CaZnF5 (C2/c), Al substituting for Zn, 1 in 4 by HSE06 → substitutional energy -9.13 eV
Pt$_2$Hf$_2$S$_3$Se$_5$ (Cm), atomically thin sheet, thickness of 2 layers by HSE06+D3 → theoretical direct band gap 1.352 eV
TlRuF$_6$(11$\bar{2}$0) slab (R$\bar{3}$m), 11.5 Å thick by LDA → ionization energy 7.67 eV
Ga$_5$In$_2$P$_2$As$_5$ (Imm2), neutral P on the In site (P$_{\mathrm{In}}$) (next to 4 As), 28 atoms/cell by r2SCAN → average outward displacement of the defect's nearest neighbors -0.109 Å, displacement d$_{max}$ of the most displaced host atom 0.355 Å